Calculated properties

Compound & Space group & Functional & Remark & Highest zone-center phonon [cm-1] \\
\hline
CoHfSi & P4/nmm, no. 129 & SevenNet-l3i5 (machine-learned potential) & without LO-TO splitting & 395 \\
Pt2CuAl & I4/mmm & PBEsol & without LO-TO splitting & 289 \\
Pt$_{3}$CoFe$_{4}$ & I4/mmm, no. 139 & PET-OMat-S (machine-learned potential) & without LO-TO splitting & 247 \\
Zn$_{2}$TiMg & Fm-3m, no. 225 & PET-MAD-S 1.6 (machine-learned potential) & without LO-TO splitting & 272 \\
Hg2ZnTe3 & Cc & Stillinger-Weber (force field) & without LO-TO splitting & 260 \\
Ni$_{4}$Pt$_{4}$Co & I4/mmm, no. 139 & MACE-MPA-0 (machine-learned potential) & without LO-TO splitting & 202 \\
Ni2AgAl3 & P3m1 & EAM (force field) & doubtful: it relaxed to a cell whose proportions differ from the given one's by over 8%; without LO-TO splitting & 295 \\
Rh$_{2}$Ca$_{2}$Sb & C2/c, no. 15 & PBEsol & without LO-TO splitting & 228 \\
Ni$_{2}$PtW & I-4m2, no. 119 & MACE-MPA-0 (machine-learned potential) & without LO-TO splitting & 234 \\
NiB$_{4}$ & R-3m, no. 166 & PET-OMat-S (machine-learned potential) & without LO-TO splitting & 914 \\
ordered Mg$_{0.4}$Zn$_{0.6}$S$_{0.2}$Se$_{0.8}$ & R3m, no. 160 & PBEsol & without LO-TO splitting & 333 \\
Ga$_{2}$Co$_{4}$Ca$_{3}$ & C2/m, no. 12 & PET-OMat-S (machine-learned potential) & without LO-TO splitting & 284 \\